Computed values

Within r²SCAN, a freestanding sheet of Al₅GaTe₃Se₃ is found to have a mean distance to the closest neighbouring atom of 2.506 Å, a thickness between the outermost atoms of 5.203 Å, a lattice parameter a of 6.791 Å, a cell length b of 11.78 Å and an average distance from Al to its 4 nearest neighbors of 2.563 Å.

Within GGA-PBEsol, the (110) facet of ZrPtGe in F-43m (thickness t = 6.5 Å) is found to have a mean distance to the closest neighbouring atom of 2.582 Å, a film thickness (nucleus to nucleus) of 4.384 Å and a min. internuclear distance of 2.526 Å.

The (100) facet of KAg₃Se₂ in C2/m (thickness t = 15.1 Å) was studied in GGA-PBE, where its mean distance to the closest neighbouring atom equals 2.796 Å, its film thickness (nucleus to nucleus) equals 13.59 Å and its min. internuclear distance equals 2.550 Å.

A (0001) surface slab of TaGe₂ (thickness of about 9 Å, with substitution of the outermost Ta by Nb) was studied in GGA-PBEsol, where its mean distance to the closest neighbouring atom equals 2.630 Å, its thickness between the outermost atoms equals 6.988 Å and its substituent–host nearest-neighbor distance in the film equals 2.563 Å.

GeSiO₄ in C2 was studied in GGA-PBE (remark: doubtful), where its mean distance to the closest neighbouring atom equals 1.695 Å and its average distance from Ge to its 4 nearest neighbors equals 1.778 Å.

The (11-20) facet of HoScSb₂ in R-3m (thickness t = 4.2 Å) was studied in GGA-PBEsol, where its mean distance to the closest neighbouring atom equals 2.881 Å, its film thickness (nucleus to nucleus) equals 2.653 Å and its min. internuclear distance equals 2.838 Å.

Within GGA-PBE, the (11-20) surface of TaWMo in P3m1 (6.8 Å film) is found to have a mean distance to the closest neighbouring atom of 2.714 Å, a film thickness (nucleus to nucleus) of 4.576 Å and a min. internuclear distance of 2.686 Å.

The (11-20) facet of TiSiC₂ in P6₃mc (thickness t = 4.8 Å) was studied in GGA-PBEsol, where its mean distance to the closest neighbouring atom equals 1.863 Å, its film thickness (nucleus to nucleus) equals 3.287 Å and its min. internuclear distance equals 1.786 Å.